DFT results

harmonic transition-state theory on optB88-vdW//rev-vdW-DF2 predicts that dissociation of adsorbed Ir(cyclo[C(CHCH3)CHCHCHCH])(CO)2 into Ir(CO)2* and cyclo[C(CHCH3)CHCHCHCH]* on Ir(111) (remark: the same calculation in rev-vdW-DF2 missed its lab check on barriers; an adsorbate's ring lies on the surface, and has nearly left its metal) has a log10 of the rate constant of the forward reaction in s⁻¹ at 200 °C of 6.5, a log10 of the rate constant of the forward reaction in s⁻¹ at 300 °C of 7.7 and a log10 of the rate constant of the forward reaction in s⁻¹ at 400 °C of 8.5. harmonic transition-state theory on RPBE//rev-vdW-DF2 gives the reaction Ru(cymene)(tmm)* → Ru(CH2C(CH)CH2)(cymene)* + H* on Ru(0001) precovered with 7.5 CO per nm² (1.59 nm² cell, cymene: p-cymene, tmm: trimethylenemethane) (remark: a lower path may have been missed; may be too fast, as any rise to the separated fragments isn't counted; the reactant is unbound in this method, so this means little) a log10 of the rate constant of the forward reaction in s⁻¹ at 200 °C of 8.3, a log10 of the rate constant of the forward reaction in s⁻¹ at 300 °C of 9.1 and a log10 of the rate constant of the forward reaction in s⁻¹ at 400 °C of 9.7. harmonic transition-state theory on optB88-vdW//rev-vdW-DF2 gives the reaction Rh(C2H4)2(acac)* → Rh(CH3C(O)CHC(CH2)O)(C2H4)2* + H* on Rh(111) precovered with 10.2 O per nm² (1.57 nm² cell, acac: acetylacetonate) (remark: the same calculation in rev-vdW-DF2 missed its lab check on clean surfaces' barriers; includes a transfer of charge that depends on the cell, and is probably overstated; may be too fast, as any rise to the separated fragments isn't counted) a log10 of the rate constant of the forward reaction in s⁻¹ at 200 °C of -0.3, a log10 of the rate constant of the forward reaction in s⁻¹ at 300 °C of 1.9 and a log10 of the rate constant of the forward reaction in s⁻¹ at 400 °C of 3.5.